DFT results

Within B2GP-PLYP-D3(BJ)//ωB97X-D3(BJ), the gas-phase dissociative electron attachment e⁻ + NbCl → Nb⁻ + Cl (remark: not checked against measurements; an atom's spin-orbit lowering may be too small) is found to have a 0 K thermochemical threshold energy of 3.90 eV.

Within CCSD(T)//ωB97X-D3(BJ), the gas-phase dissociation SiF2(SMe) → SiF(SMe) + F (remark: not checked against measurements) is found to have a BDE(0 K) of 4.61 eV.

Within r2SCAN ΔSCF on r2SCAN+rVV10 geometries, a surface Al atom (bonded to 3 O, and to O of the adsorbate; 0.5 Å above the adsorbate-free surface's top heavy atom) beside intact adsorbed hexafluoroacetylacetone (enol) on clean α-Al2O3(0001) surface (adsorbed at a surface density of 0.73 × 10¹⁴ per cm²) (remark: its lab check passed, but had no case like this; its calibration, in a metal, may not carry over; at best metastable, as a reacted form is lower; a bond of the surface opens) is found to have an Al 2p3/2 BE (vs. E_vac of the adsorbate-free surface, one-point calibration to experiment) of 79.04 eV.

A C atom (in a molecule with no bond to the surface; bonded to 2 O and C) of intact adsorbed EtCOOH on a-SiO2 (4.1 OH/nm²) (adsorbed at a surface density of 0.69 × 10¹⁴ per cm²) was studied in PBEsol ΔSCF on r2SCAN+rVV10 geometries (remark: its lab check passed, but had no case like this; one small patch, and a learned potential made the glass; the surface is metastable, as it has a lower form), where its C 1s BE (vs. E_vac of the adsorbate-free surface, one-point calibration to experiment) equals 294.39 eV.